First-principles data

transition-state theory on rev-vdW-DF2//r2SCAN+rVV10 (no better than guessing on published processes) gives the initial uptake of MoCl5 after the inhibitor 3-hexyne (100 Pa; a layer with a one-molecule gap in each cell wherever it stays) on bare Mo(110) versus amorphous Si3N4 with 4.3 NH2 and 4.3 NH per nm² (precursor at 10 Pa) (remark: this method missed its lab check on sticking probabilities; first steps on ideal surfaces, not a film's selectivity; one patch of a glass that a learned potential made; the slab has a lower form; this approach missed its lab check on selectivity; uptake on Mo(110) may be too high; uptake on Si3N4 may be too high) a log10 of the uptake rate on Mo(110) over that on Si3N4 (250 °C) of 0.0 and a log10 of the uptake rate on Mo(110) over that on Si3N4 (400 °C) of 0.5.